First-principles data

Ba₂Au (space group Fd3̄m, No. 227) | r2SCAN | average volume per atom: 51 Å³ per atom
Ta₁₀Ge₇ (space group P3̄1m, No. 162) | PET-MAD-S 1.6 (machine-learned potential) | average volume per atom: 17 Å³ per atom
Rb₂MgZnAu₂Te₄ (space group C222, No. 21) | PBEsol | average volume per atom: 32 Å³ per atom
ZnCdHg₂S₃Se (space group Pm, No. 6) | r2SCAN | average volume per atom: 25 Å³ per atom
Mg₂OsRuO₈ (space group P2, No. 3) | MACE-MPA-0 (machine-learned potential) | average volume per atom: 11 Å³ per atom
SiSbTe₂S (space group P1, No. 1) | rev-vdW-DF2 | average volume per atom: 30 Å³ per atom
SrCo4RhP2 (space group Immm) | r2SCAN | average volume per atom: 14 Å³ per atom
Tl₅F₃Br₂ (space group C2/m, No. 12) | PBEsol | average volume per atom: 28 Å³ per atom
Al₂AsSb (space group P3m1, No. 156) | PET-OMat-S+D3(BJ) (machine-learned potential) | average volume per atom: 26 Å³ per atom
YCrFeCoC (space group Pmmm, No. 47) | PBEsol | average volume per atom: 12 Å³ per atom
InAu₂SnBi (space group C2/m, No. 12) | PET-OMAD-S (machine-learned potential) | average volume per atom: 24 Å³ per atom
Sc₅Sb₄S (space group I4/mmm, No. 139) | PBEsol | average volume per atom: 23 Å³ per atom
Rb₃RhF₆ (space group P3̄m1, No. 164) | HSE06 | average volume per atom: 23 Å³ per atom
LiBC (lithium borocarbide) (space group P6̄m2, No. 187) | r2SCAN | average volume per atom: 8 Å³ per atom
Li3Ag8 (space group C2/m) | r2SCAN | average volume per atom: 17 Å³ per atom
Sn₅Si₃Ge₂ (space group Cm, No. 8) | PBEsol | average volume per atom: 27 Å³ per atom
Mg2CdZn2S5 (space group I-4m2) | HSE06 | average volume per atom: 22 Å³ per atom
GdCoC₂ (space group Cc, No. 9) | PET-OMat-S (machine-learned potential) | average volume per atom: 12 Å³ per atom
Ba₂Mg₂ScBi₄ (space group C2/m, No. 12) | PBEsol | average volume per atom: 32 Å³ per atom
Cu2ZrSSeTe (space group C2/m) | r2SCAN | average volume per atom: 23 Å³ per atom
Cu₈Ti₂Pt (space group C2/m, No. 12) | r2SCAN | average volume per atom: 13 Å³ per atom
Cu8Au (space group Immm) | PBEsol | average volume per atom: 12 Å³ per atom
Pt3ZnSb2 (space group Cmcm) | HSE06 | average volume per atom: 19 Å³ per atom
Tl2CO3 (space group C2/m) | PBEsol | average volume per atom: 18 Å³ per atom